amorphous InGaZnO4 (cooled at 3 K/ps), Ga atom (neighbours O at 1.84, 1.87 and 1.89 Å; H at 1.52 Å; nearest metal Zn at 2.97 Å; 1.52 Å from the defect) at an O vacancy holding one H (charge -1; as H on metal; the missing O was bonded to 1 In, 1 Ga and 2 Zn; nearest metals Ga at 1.2 Å, Ga at 1.7 Å, Ga at 2.8 Å, Zn at 3.0 Å and In at 3.3 Å) / r2SCAN ΔSCF (remark: not checked against measurements; a learned potential made the glass; it may ionize in a larger cell; metals trap two of the electrons, and in HSE06 such forms are almost never as stable as charge +1; without the cell's charged background, about 0.2 eV higher per unit of positive charge) / Ga 2p chemical shift in binding energy, referenced to the average of all Ga sites in the defect-free film 0.02 eV
amorphous-phase Ga₂O₃, Ga atom (neighbours O at 1.84, 1.90, 1.91 and 2.00 Å; nearest metal Ga at 2.88 Å; 2.26 Å from the defect) at an O vacancy (charge +2; the missing O was bonded to 3 Ga; nearest metals Ga at 2.3 Å, Ga at 2.4 Å, Ga at 2.7 Å, Ga at 3.0 Å and Ga at 3.3 Å) / LAK ΔSCF on r2SCAN geometries (remark: not checked against measurements; a learned potential made the glass; without the cell's charged background, about 0.2 eV higher per unit of positive charge) / Ga 2p chemical shift in binding energy, referenced to the average of all Ga sites in the defect-free film 1.13 eV